Calculated properties

HSE06 run on HfPdTe4 (space group P-3m1), point defect I_Te (next to 3 Pd), 1 in 16 finished: electronic density of states near the Fermi level (within about 0.4 eV) = 0.335 states/eV per atom